DFT (r2SCAN) run on Rh (Fm-3m), interstitial Cl, most stable site, Cl next to 6 Rh finished: QTAIM atomic charge q(Cl) = -0.41 e, Cl Bader volume = 10.4 Å3
r2SCAN on r2SCAN+rVV10 geometries run on Ir(111) (clean surface), Cl atom (bonded to Mo, and to Ir of the surface; Cl-Mo 2.72 Å, Cl-surface Ir 2.38 Å) of intact adsorbed MoO2Cl2, coverage 0.98 per nm² (remark: partly dissociated, with a bond stretched by over 18%; at best metastable, as a reacted form is lower) finished: ground-state Bader charge of Cl = -0.47 e, Bader charge on Cl in the core-hole state, including the charge of the hole = 0.01 e, Bader electrons gained by the adsorbate upon core-hole creation (overestimates the charge transfer) = 0.64
r2SCAN on r2SCAN+rVV10 geometries run on Ru(0001) (clean surface), Cl atom (in Cl3OW; bonded to W) of reacted WOCl4 (split into Cl3OW (on Ru) and Cl (on Ru)), coverage 0.99 per nm² (remark: other products may be lower) finished: ground-state Bader charge of Cl = -0.54 e, Bader charge on Cl in the core-hole state, including the charge of the hole = 0.03 e, Bader electrons gained by the adsorbate upon core-hole creation (overestimates the charge transfer) = 0.81
DFT (r2SCAN) run on cubic CoAl (cobalt monoaluminide) (Pm-3m), Cl_i diffusion, at the highest saddle for diffusion in three dimensions, Cl next to 2 Co and 3 Al (remark: run without spin, though r2SCAN would give the crystal moments) finished: QTAIM atomic charge q(Cl) = -1.29 e, Cl Bader volume = 14.4 Å3
DFT (r2SCAN) run on alpha-aluminum(III) oxide (R-3c), Ge–Cl defect pair (Ge_Al–Cl_O), charge 0, atom: Cl with 3 Al at 2.13 to 2.24 Å, 1 Ge at 2.46 Å and 5 O at 2.70 to 2.74 Å, part of the defect finished: ground-state Bader charge of Cl = -0.88 e
r2SCAN on r2SCAN+rVV10 geometries run on bare anatase TiO2(101), Cl atom (in Cl3MoO; bonded to Mo; Cl-Mo 2.25 Å) of reacted MoOCl4 (split into Cl3MoO (on O and Ti) and Cl (on Ti)), coverage 0.86 per nm² (remark: other products may be lower) finished: ground-state Bader charge of Cl = -0.38 e, Bader charge on Cl in the core-hole state, including the charge of the hole = 0.13 e, Bader electrons gained by the adsorbate upon core-hole creation (overestimates the charge transfer) = 0.27
r2SCAN on r2SCAN+rVV10 geometries run on Mo(110) (clean surface), Cl atom (bonded to 3 Mo of the surface; one of 3 alike) of reacted MoOCl4 (split into ClMoO (on Mo) and 3 × Cl (on Mo)), coverage 0.89 per nm² (remark: other products may be lower) finished: ground-state Bader charge of Cl = -0.64 e, Bader charge on Cl in the core-hole state, including the charge of the hole = -0.11 e, Bader electrons gained by the adsorbate upon core-hole creation (overestimates the charge transfer) = 0.54
r2SCAN on r2SCAN+rVV10 geometries run on bare RuAl(110) surface, Cl atom (in ClGe; bonded to Ge) of reacted GeCl4 (split into ClGe (on Ru) and 3 × Cl (on Al and Ru)), coverage 1.00 per nm² (remark: other products may be lower; a charge-transfer final state, so the main line may lie higher) finished: Bader charge on Cl in the core-hole state, including the charge of the hole = 0.04 e, Bader electrons gained by the adsorbate upon core-hole creation (overestimates the charge transfer) = 0.86
r2SCAN on r2SCAN+rVV10 geometries run on bare CoSi2(111), ending in a Si-Co-Si trilayer, Cl atom (bonded to Si and Co of the surface) of reacted InCl3 (split into Cl2In (on Co and Si) and Cl (on Co and Si)), coverage 0.91 per nm² (remark: other products may be lower) finished: ground-state Bader charge of Cl = -0.67 e, Bader charge on Cl in the core-hole state, including the charge of the hole = -0.09 e, Bader electrons gained by the adsorbate upon core-hole creation (overestimates the charge transfer) = 0.48
DFT (r2SCAN) run on cubic CdTe (cadmium(II) telluride) (F-43m), substitutional Cl on the Te site at the (111) intrinsic stacking fault, charge +1 finished: net atomic charge of Cl from Bader analysis, site nearest the fault plane = -0.69 e, shortest interatomic distance from Cl at the site adjacent to the fault plane (closest site) = 2.914 Å, chlorine Bader net charge away from the fault (bulk-like site) = -0.69 e, Cl nearest-neighbour distance far from the fault plane = 2.901 Å
DFT (r2SCAN) run on Ta (Im-3m), Cl migration by the interstitial mechanism, at the highest saddle for diffusion in three dimensions, Cl next to 8 Ta finished: QTAIM atomic charge q(Cl) = -1.15 e, Cl Bader volume = 15.0 Å3
r2SCAN on r2SCAN+rVV10 geometries run on gaseous hafnium tetrachloride (HfCl4), Cl atom (bonded to Hf; one of 4 alike), isolated molecule finished: ground-state Bader charge of Cl = -0.58 e, Bader charge on Cl in the core-hole state, including the charge of the hole = 0.13 e